DFT results

Crystal, Case, Theory, Remark, Result
low-cristobalite SiO2(101) carrying 4.9 single (Q³) SiOH groups per 100 Å², "reaction Mg-O-H* + SiCl4 → Mg-O-SiCl3* + HCl (next cycle's ligand exchange; following O-H* + MgCp2 → O-Mg(C5H5)* + CpH and then O-Mg(C5H5)* + H2O → O-Mg(OH)* + CpH; the grafted Mg is bonded to two O and one OH of the surface), simulation cell of area 1.63 nm²", r2SCAN+rVV10, the starting surface has a lower form, "reaction-induced change in the cell's outward surface dipole, with any gaseous byproduct removed, relative to the surface before the step -0.19 e Å"
single Ru adatom at a close-packed step on the Pt(100) surface, -, GGA-PBEsol, the same calculation in r2SCAN+rVV10 missed its lab check on metal adatoms, "adatom binding energy at the foot of the step, relative to the free atom (negative if bound) -6.501 eV"
product complex of the gas-phase ligand exchange ScCp3 + AlCl3 → ScCp2Cl + AlCpCl2, multiplicity = 1, ωB97X-D3(BJ), -, entropy relative to the separated reactants at 298 K and 1 bar -168.4 J/(mol K); r_Sc–Cl (extra reactant–reactant bond) 2.57 Å; Mayer bond order of the extra scandium–chlorine bond connecting the two reactant fragments 0.56; sum of Hirshfeld atomic charges Σq over the fragment from reactant 1 0.14 e
hexagonal GaN, "Mn_{Ga}-Ge_{Ga}, M_tot = 4 μ_B at q = +1, M_tot = 5 μ_B at q = 0", HISS, such values missed their lab check, "photoluminescence linewidth at 0 K for recombination of a conduction-band electron with the defect in charge state +1 0.55 eV; spectral width of the emission at T = 0 K (h⁺ capture, initial q = 0) 0.45 eV"
β-Ga2O3, "point defect Re_{Ga}, charge +3, spin 1/2, on the Ga site with 6 O at a mean 2.00 Å, about Cs symmetry, nucleus: Ga with 6 O at 1.89 to 2.16 Å, 3.17 Å from the atom with the most spin, mean of 2 alike", PBEsol on HSE06 geometries, the isotropic part lacks core polarization, A_iso(⁶⁹Ga) 174 MHz; ⁶⁹Ga anisotropic hyperfine parameter b (A∥ = a + 2b) 5.01 MHz
"OH⁻-mediated scission of the Si-O bond in Si(OH)3-OH, in water", "extra explicit waters: 6, etchant: 1 M, mechanism: associative", r2SCAN-D4/SMD//B3LYP-D4, this method missed its lab check, ΔG‡ at 25 °C (maximum rise in G from the reactants or any prior minimum) 58.5 kJ/mol; base-10 logarithm of the per-bond Eyring rate in s⁻¹ at 25 °C and an etchant concentration of 1 mol L⁻¹ 2.5
interstitial hydrogen near the interfaces of Si3N4 with the two polar faces of Al0.25Ga0.75N, "0.1 Å into the amorphous Si3N4 from interface 2, the N face, (000-1), of Al0.25Ga0.75N against Si3N4, bonded to 1 N at charge +1, bonded to 1 Si at charge -1, Fermi level at the VBM of Al0.25Ga0.75N, against H2 molecules", HISS, "one site in one model; the H stays a proton, with its electrons on the stack's own atoms; not checked against measurements", defect formation energy E_f for q = 0 0.13 eV
AgBiP2S6 monolayer with the CuInP2S6 prototype structure, "P up, relaxed from a polar starting geometry", r2SCAN+rVV10, not checked against measurements; it has no polar well, valence-band maximum (VBM) at K vs. vacuum above the slab -6.291 eV; conduction band minimum at K relative to the top vacuum level -4.063 eV